Computed values

With r²SCAN+rVV10, we obtain for the reaction SbCl3(g) → SbCl2* + Cl* (dissociative adsorption) at the two atoms of one dimer (bare Si and bare Si) on H/Si(001)-(2×1), H-covered everywhere but the reaction site (2.36 nm² cell) (remark: this method missed its lab check on barriers; no saddle was found; the barrier from the intact adsorbed state is unknown) an activation barrier (from the start of the path) of 0.00 eV. Calculations on the etch step (*O)3SiBr + HF(g) → (*O)3SiF + HBr(g) (HF replacing Br) on α-cristobalite SiO2(101) with 4.9 single silanols per nm² (1.63 nm² cell) with HSE06-D3(BJ)//r²SCAN+rVV10 with a ωB97M-V cluster correction (remark: r2SCAN+rVV10 missed its lab check on barriers) yield an activation barrier (from the adsorbed state) of 1.67 eV, a transition-state energy (relative to the separated reactants) of 1.16 eV and a reverse barrier (from the adsorbed products) of 1.98 eV.